formula  space group  system  method  net spin moment [Bohr magnetons per atom]
FeMnSi₈  Cmmm, #65  -  LDA+SOC  0.03
VMgI₄  R3̄m, #166  +2.4% uniaxial strain along [11-20]  optB88-vdW+U  0.50